| Formula | Space group | System | measured | Theory | Remark | Result |
|---|---|---|---|---|---|---|
| GeSi2O6 | C2, monoclinic | - | - | GW (G₀W₀@PBEsol) | - | calculated band gap 7.6 eV |
| Zn2Co9Ca | R-3m, rhombohedral | - | - | PBE | - | volume 13 Å³ per atom |
| 4H-carborundum | - | under biaxial strain of +1% in the (0001) plane | unstrained SiC (4H, P63mc): band gap = 3.3 eV | GLLB-SC | - | calculated band gap 3.6 eV |
| Ca2Ni7ZnP3 | I-4m2 | - | - | PBE | - | volume 14 Å³ per atom |
| Ni4FeLa | P-6m2, hexagonal | under biaxial strain of +1.2% in the (11-20) plane | - | CHGNet 0.3.0 (machine-learned potential) | - | volume 15 Å³ per atom |
| Cs2K2Mn3O5 | P-1 | - | - | PBE+U | - | volume 19 Å³ per atom |
| Ag3YBr6 | Fm-3m | - | - | PBE | doubtful: the gap is so narrow that the bands may be inverted | mean electron mass 0.32 electron masses |
| FeIn3O6 | Pc, monoclinic | - | - | PBE+U | - | energy of formation -1.9 eV per atom |